LiMoPO (Pmma) / OFR2 (remark: doubtful: the cell isn't fully relaxed) / electronic density of states near the Fermi level (within about 0.2 eV) 0.620 states/eV per atom
CrNbF$_6$ (P4/mmm), spin-paired calculation / GGA-PBEsol / electronic density of states near the Fermi level (within about 0.2 eV) 1.214 states/eV per atom / energy relative to the FM-initialized state 1672 meV per Cr atom
Cu$_5$Al$_4$ (I4/mmm) / GGA-PBEsol / electronic density of states near the Fermi level (within about 0.2 eV) 0.339 states/eV per atom
FeCu$_3$ (I4/mmm) / r2SCAN meta-GGA / electronic density of states near the Fermi level (within about 0.2 eV) 0.508 states/eV per atom / Fermi-surface average of v$_F$ 4.761 10⁵ m/s / spin polarization around the Fermi energy -46.41 % / shear modulus (VRH average) 51.43 GPa / Young's modulus E in the Hill approximation 139.1 GPa / second-order elastic constant C$_{11}$ 197.7 GPa
FeCu$_2$Au (R$\bar{3}$m) / vdW-DF-cx / electronic density of states near the Fermi level (within about 0.2 eV) 0.595 states/eV per atom / Fermi-surface average of v$_F$ 4.728 10⁵ m/s / spin polarization around the Fermi energy -47.22 % / maximum spin magnetic moment on a single atom 2.614 μB
Hf$_2$NbSe$_2$Te$_4$ (P3m1), +4.5% equibiaxial strain in (0001) / r²SCAN+D3(BJ) / electronic density of states near the Fermi level (within about 0.2 eV) 0.392 states/eV per atom / energy relative to the unstrained structure 34.55 meV atom⁻¹ / ⟨σ$_∥$⟩ (tension positive) 4.376 GPa
IrGe (P2$_1$/c), in the IrSi lattice / r2SCAN meta-GGA / electronic density of states near the Fermi level (within about 0.2 eV) 0.110 states/eV per atom
ω-Ti, +1% axial strain in the [0001] direction / HSE06 hybrid DFT (remark: doubtful: the average over energy may be far from the value at the Fermi level itself, and can even change the other way) / electronic density of states near the Fermi level (within about 0.2 eV) 0.483 states/eV per atom
ordered Nb$_3$Al$_{0.5}$Ga$_{0.5}$ (Pm$\bar{3}$) / r2SCAN meta-GGA / electronic density of states near the Fermi level (within about 0.2 eV) 1.326 states/eV per atom
NbCu$_8$ (I4/mmm), in the NbRh$_8$ lattice / vdW-DF2 / electronic density of states near the Fermi level (within about 0.2 eV) 0.742 states/eV per atom
TiMo$_7$ (Cmmm), -3% equibiaxial strain in (100) / DFT-LDA / electronic density of states near the Fermi level (within about 0.2 eV) 0.706 states/eV per atom
VO (P$\bar{6}$2m), in the TiO lattice / r2SCAN meta-GGA (remark: doubtful) / electronic density of states near the Fermi level (within about 0.2 eV) 1.030 states/eV per atom / spin polarization around the Fermi energy 40.65 % / maximum spin magnetic moment on a single atom 1.611 μB